Simulation summary

* NiAgIr6 in P4/mmm, on the lattice of PtAgIr6: DFT-PBEsol magnetization M 0.31 μB per atom
* Fe4Pt5Ni in P4/mmm: optPBE-vdW magnetization M 1.39 μB per atom
* MgRuCo2C in P4/mmm, no. 123, ε_biax = -3% in the (001) plane: DFT (LDA) magnetization M 0.00 μB per atom
* Pt2FeNi2Si2 in C2/m, spins parallel: LDA (VWN) magnetization M 0.26 μB per atom